Computed values

PBEsol run on La-substituted rutile TiO2 with interstitial lithium (16-f.u. supercell, 1 La_Ti, 1 Li_i), energetically most favorable arrangement found, no external stress, P1 space group, axes of the rutile parent cell with a ≤ b, single-domain fixed-cell response at 0 K (remark: the same calculation in r2SCAN+rVV10 missed its lab check; the rutile cell is partly reconstructed; the rutile cell can't hold a distortion that may lower it; a very soft mode makes the permittivity uncertain along one axis; the cell is polar, so this may be a frozen ferroelectric's response; undoped rutile TiO2 comes out much too soft) finished: mean static permittivity = 266, static permittivity along a = 285, static permittivity along b = 166, static permittivity along c = 345
r2SCAN run on monoclinic HfO2 (P21/c) alloyed with Si and Sn at 6.25% and 6.25% of the metal sites, respectively, no applied stress, one SQS realization with cell contents Hf28Si2Sn2O64 finished: mean static permittivity (at fixed strain) = 17.6, lowest principal static permittivity (at fixed strain) = 14.6, middle principal static permittivity (at fixed strain) = 17.7, highest principal static permittivity (at fixed strain) = 20.6
LDA run on monoclinic (P21/c) Hf0.25Zr0.75O2 with Ba on 3.12% of the cation sites and compensating vacancies on 1.56% of the O sites, stress-free, one quasi-random Zr24Hf7BaO63 cell finished: mean static permittivity (at fixed strain) = 19.3, lowest principal static permittivity (at fixed strain) = 15.9, middle principal static permittivity (at fixed strain) = 20.4, highest principal static permittivity (at fixed strain) = 21.6
r2SCAN+rVV10 run on tetragonal (P42/nmc) HfO2 with La on 3.12% of the cation sites and P on 3.12% of the cation sites, stress-free, one quasi-random Hf30LaPO64 cell (remark: this method missed its lab check; the tetragonal cell is distorted, and is tetragonal only on average; linear only in small fields) finished: mean static permittivity (at fixed strain) = 40.8, lowest principal static permittivity (at fixed strain) = 21.7, middle principal static permittivity (at fixed strain) = 47.2, highest principal static permittivity (at fixed strain) = 53.6
LDA run on rock-salt MgO supercell with 8 of its 16 Mg atoms replaced by Zn, one special quasirandom structure, stress-free geometry, space group P1, pseudocubic a ≤ b ≤ c, mechanically clamped single domain at 0 K (remark: the same calculation in r2SCAN+rVV10 missed its lab check; r2SCAN+rVV10 misses the rise in permittivity seen in real (Be,Mg)O films) finished: mean static permittivity = 15.1, static permittivity along a = 14.9, static permittivity along b = 15.1, static permittivity along c = 15.2
r2SCAN+rVV10 with PBEsol's Born charges and ε∞ run on anatase TiO2 co-doped with 1 Y and 1 P on Ti sites per 16 formula units, lowest-energy arrangement found, σ = 0, space group Pm, anatase reference axes with a ≤ b, monodomain at 0 K, constant strain (remark: this method missed its lab check; the cell is polar, so this may be a frozen ferroelectric's response) finished: mean static permittivity = 55.2, static permittivity along a = 90.3, static permittivity along b = 51.6, static permittivity along c = 23.6
r2SCAN+rVV10 with PBEsol's Born charges and ε∞ run on Lu-substituted rutile TiO2 with interstitial hydrogen (16-f.u. supercell, 1 Lu_Ti, 1 H_i), energetically most favorable arrangement found, no external stress, P1 space group, axes of the rutile parent cell with a ≤ b, single-domain fixed-cell response at 0 K (remark: this method missed its lab check; the rutile cell can't hold a distortion that may lower it; the cell is polar, so this may be a frozen ferroelectric's response; undoped rutile TiO2 comes out much too soft) finished: mean static permittivity = 218, static permittivity along a = 156, static permittivity along b = 186, static permittivity along c = 312
PBEsol run on tetragonal (P42/nmc) Hf0.5Zr0.5O2 with K on 6.25% of the cation sites and compensating vacancies on 4.69% of the O sites, stress-free, one quasi-random Hf15Zr15K2O61 cell (remark: the same calculation in r2SCAN+rVV10 missed its lab check; the tetragonal cell is distorted, and is tetragonal only on average) finished: mean static permittivity (at fixed strain) = 38.3, lowest principal static permittivity (at fixed strain) = 25.0, middle principal static permittivity (at fixed strain) = 30.6, highest principal static permittivity (at fixed strain) = 59.4